hydroxylated (001) surface of anatase TiO$_2$, bearing 4.7 terminal OH groups per square nanometre, reaction O-H* + Zr(NMe2)4 → O-Zr(NMe2)3* + HNMe2 (first ligand exchange), surface cell area 1.28 nm² by RPBE//r²SCAN+rVV10 (remark: not checked against measurements) -> reaction energy from separated reactants to separated products, best site found 1.00 eV
H-terminated Ge(110) with one H per top-layer Ge atom, etch step (*Ge)(*GeH)2GeF + F(g) → (*GeH)2GeF2 + *Ge• (F• breaking the Ge-Ge back bond), surface unit cell of 1.36 nm² by r²SCAN+rVV10 (remark: not checked against measurements) -> reaction energy relative to the separated reactants -3.06 eV
the reaction SiCl3CH3* → SiCl2CH3* + Cl* on Mo/Si-terminated tetragonal MoSi2(110) by rev-vdW-DF2 (remark: not checked against measurements) -> reaction energy E$_{rxn}$, non-interacting separate adsorbates -0.33 eV
reaction Al(Me-amd)Cl* → AlCl* + Me-amd* on Al/Cu-terminated η2-CuAl(001) (axes b < c < a), Me-amd: N,N'-dimethylacetamidinate by rev-vdW-DF2 (remark: this method puts whole depositions too far uphill) -> reaction energy E$_{rxn}$, non-interacting separate adsorbates 0.48 eV